Simulation summary

With PBE, we obtain for ordered Hf$_{0.5}$Ti$_{0.5}$N (Pmmn) (shear strain of +3.6% between the [010] and [001] directions) an average distance from each atom to its closest neighbor of 2.154 Å, a minimum first-shell distance around N of 2.119 Å and a largest N–ligand distance in the first coordination shell of 2.266 Å. With HSEsol, we obtain for dolomite-type SrB2SnO6 (R-3) a calculated lowest direct bandgap of 5.763 eV. Calculations on samarium sesquitelluride (Pnma) with LDA yield a lattice constant a of 12.00 Å, a lattice parameter b of 4.356 Å, a unit-cell parameter c of 11.38 Å, a calculated density of 7.628 g/cm3 and an average distance from each atom to its closest neighbor of 3.099 Å. In experiments on it, the density is 7.31 g/cm³ (orthorhombic). Calculations on BaCaSn$_2$O$_6$ (P4/mmm) with LAK (remark: doubtful) yield a directionally averaged hole effective mass (harmonic mean) of 1.069 m_0. With PBE, we obtain for CrSn2 (P6422) (remark: not the ground state) a net spin moment of 1.1 μB/atom. With LDA, we obtain for AlB2-type yttrium disilicide (+3% biaxial strain parallel to (0001), zero out-of-plane strain) (remark: without LO-TO splitting) a highest phonon wavenumber at q = 0 (without LO–TO splitting) of 357 cm⁻¹. With r2SCAN, we obtain for TiTaWCo9 (P3m1) (-2.4% uniaxial strain along [0001]) an atomic volume of 11 Å^3/atom. Calculations on CaZn$_3$O$_4$ (P3m1) with rigid-ion Morse (force field) yield an elastic stiffness coefficient c$_{11}$ of 147.7 GPa, an elastic stiffness coefficient c$_{12}$ of 91.54 GPa, an elastic stiffness coefficient c$_{13}$ of 94.51 GPa, an elastic stiffness coefficient c$_{33}$ of 201.9 GPa and an elastic stiffness coefficient c$_{44}$ of -8.02 GPa. With revPBE, we obtain for rock-salt HfN (Fm-3m) a D(E) averaged from about 0.2 eV below to about 0.2 eV above E$_F$ of 0.315 states/eV per atom and an average v$_F$ of 10.59 10⁵ m/s. Calculations on ordered Sn$_{0.5}$Ge$_{0.5}$ (I-4m2) (uniaxial [110] strain of +2%) with PBE yield an atomic volume of 24 Å^3/atom. Calculations on MgSiO3 (C2/m) (+4.5% biaxial strain in the (001) plane) with PBEsol yield a largest Mg–ligand distance in the first coordination shell of 2.468 Å and a strain component in the direction normal to (001) of -1.469 %. Calculations on ordered Ta$_{0.5}$Nb$_{0.5}$P$_2$ (Cm) with HSE06 yield a calculated band gap of 0.0 eV. With PBE, we obtain for a two-dimensional crystal of ZrPtSe$_3$Te an electron work function of 4.4 eV. Calculations on NiAgCu$_2$ (R-3m) with rSCAN (remark: doubtful: it includes the strain energy of another functional's geometry) yield an E$_f$ of 0.2 eV atom⁻¹. Calculations on ordered AlP$_{0.5}$As$_{0.5}$ (Pmn2$_1$) (lattice fixed to that of Ga$_2$PAs) with PBEsol (remark: without LO-TO splitting) yield a highest phonon wavenumber at q = 0 (without LO–TO splitting) of 427 cm⁻¹. With PET-OMat-S (machine-learned potential), we obtain for InGaO$_3$ (R32) (+2.4% biaxial strain parallel to (0001), zero out-of-plane strain) a ΔE vs. the undeformed cell of 17.00 meV per atom and a mean in-plane stress σ$_∥$ (positive = tensile) of 9.206 GPa.